[PET-OMat-S (machine-learned potential)] YNi2P2 (space group I4/mmm): volume = 14 Å³ per atom
[PBE] BeZnO2 (space group P3m1): formation energy = -1.9 eV per atom
[PBEsol] Y3Sc2Al2N7 (space group R3m), nitrogen-site carbon (C_N) (site 2 of 7), 1-in-21 replacement (remark: doubtful: it includes the strain energy of another functional's geometry): substitution energy = 4.1 eV
[r2SCAN] zinc blende Sn0.5Ge0.5(110), 10.8-Å-thick slab passivated with hydrogen (remark: doubtful: it includes the strain energy of another functional's geometry): surface energy relative to the bulk and H2 molecules = 0.441 J/m²
[GW (G0W0@PBE)] ordered Na0.5Li0.5H (space group P4/mmm): calculated band gap = 5.6 eV
[r2SCAN+D3(BJ)] Pb3SnI8 (space group P2/m), sheet, 1 layer: ionization potential = 6.2 eV
[PBEsol+D3(BJ)] InGaO3 II(10-10), 11.5 Å thick film: calculated band gap = 1.0 eV [measured: bulk InGaO3 (β-Ga2O3 type, C2/m): band gap 3.3 eV (approximate)]
[PET-OMat-S (machine-learned potential)] Li2TaNbO6 (space group R3), neutral Li interstitial, 40-atom cell, from the pure elements: formation energy = -1.3 eV
[PBE] WMoSSe3 (space group Cm), neutral interstitial selenium (Se_i), 24-atom supercell, referenced to the pure elements (remark: doubtful: it includes the strain energy of another functional's geometry): formation energy = 4.2 eV
[PBE] Sn3PbSeS3 (space group P4/mmm) (remark: doubtful): shear modulus (Hill average) = 29.42 GPa, Young's modulus (Hill average) = 74.49 GPa, Poisson's ratio (Hill average) = 0.266, longitudinal speed of sound in a polycrystal = 3.970 km/s, transverse speed of sound in a polycrystal = 2.241 km/s, elastic Debye temperature = 250.0 K
[PBEsol] CdScInSe4 (space group P222): volume = 28 Å³ per atom
[rev-vdW-DF2] Si3Ge2Sn (space group Cm): volume = 24 Å³ per atom
[PBEsol] NbW2S6, neutral sulfur vacancy defect (Vac_S) (next to 2 Nb and 1 W) in a sheet, simulation box of 27 atoms (remark: doubtful): work function = 5.8 eV
[r2SCAN+rVV10] Mg3Au(0001) (space group P6_3/mmc), 12.8 Å thick film (remark: doubtful: it includes the strain energy of another functional's geometry): surface energy = 1.1 J/m²
[PBE] MnNbP2(10-10) (space group P-3m1), 5.7 Å thick film: surface energy = 1.4 J/m²
[PBE+D3] Al3PAs2(11-20) (space group P3m1), 6.0 Å thick film: calculated band gap = 0.3 eV
[HSE06@PBE] Sn2Ge2SeTe3 (space group Pm), ultrathin sheet, number of layers: 2 (remark: doubtful: the step to a band edge, which was taken from another method's bands, may not hold here): ionization potential = 3.9 eV
[PBE] Mg2AgCuSb2 (space group R3m), neutral silver vacancy defect (Vac_Ag), simulation box of 24 atoms: mean outward shift of the defect site's first shell of neighbours = -0.192 Å, largest shift of a host atom = 0.349 Å
[PBE] Hf2ZrNi3Al3 (space group Amm2) (remark: doubtful: it includes the strain energy of another functional's geometry): energy of mixing from ZrNiAl and HfNiAl in the P-62m structure = 0.350 meV/atom
[PBE+rVV10L] ScN (space group I4/mmm), neutral nitrogen vacancy defect (Vac_N), 32-atom supercell at -3% equibiaxial strain parallel to (001), N-rich growth conditions (remark: doubtful: it includes the strain energy of another functional's geometry): formation energy = 3.5 eV
[optB86b-vdW] AgAl5(100) (space group C2/m), 14.0 Å thick film: calculated band gap = 0.0 eV
[LDA] ZnAl2O4 spinel: calculated band gap = 3.9 eV
[PBE] TaSiC2(11-20) (space group R3m), 8.0 Å thick film: work function = 4.1 eV
[SCC-DFTB (tight binding)] fcc Ag: density of states at the Fermi level = 0.340 states/eV per atom, mean Fermi velocity = 11.64 10⁵ m/s